Computed values

| Formula | Space group | Functional | Calculated difference between the minimum direct gap and the fundamental gap with the TASK functional [eV] |
|---|---|---|---|
| BeB2C2 | Pmmn, no. 59 | TASK | 0.63 |